According to r²SCAN, the (210) Heusler GaFeCo$_{2}$ surface has a work function of 4.33 eV.